Computed values

crystal	symmetry	method	volume [Å³ per atom]
Li2MnSbO4	No. 31	PBE+U	12.9